Computed values

Compound & Symmetry & System & Method & Result \\
\hline
WP (tungsten monophosphide) & P-6m2 & +2% uniaxial strain along [11-20] & rVV10 & electronic density of states near the Fermi level (within about 0.2 eV) 0.438 states/eV per atom; ⟨v$_F$⟩ 6.088 10⁵ m/s; total energy per atom referenced to zero strain 4.761 meV per atom; uniaxial stress (+ tensile, − compressive) 5.077 GPa \\
NbWS$_2$Te$_2$ & P3m1 & +1% uniaxial strain along [1-100], other dimensions held & PBE+D3(BJ) & electronic density of states near the Fermi level (within about 0.2 eV) 0.638 states/eV per atom; total energy per atom referenced to zero strain 0.994 meV per atom; uniaxial stress (+ tensile, − compressive) 1.503 GPa \\